{"compound": "bare (0001) surface of α-Al2O3", "system": "ordered monolayer of the thiol C2H6S (R-SH → RS* + H*, R = ethyl, H* on a surface anion), molecular coverage 5.11 nm⁻², 1 per periodic cell", "method": "rev-vdW-DF2", "remark": "this kind of calculation missed its lab check", "monolayer thickness (from the uncoated surface's top atom to the molecules', not counting H) [Å]": 4.9}